Computed values

- Cs<sub>2</sub>O, 2D sheet: DFT (LDA) CBM depth below vacuum 1.35 eV
- GeSe, 2D sheet: hybrid DFT (HSE06) CBM depth below vacuum 3.23 eV
- InBr<sub>3</sub>, 2D sheet: PBE0@PBE CBM depth below vacuum 3.55 eV
- CdZnP<sub>2</sub>S<sub>6</sub>, 2D sheet, in-plane strain: -1%, biaxial: DFT-PBE CBM depth below vacuum 4.00 eV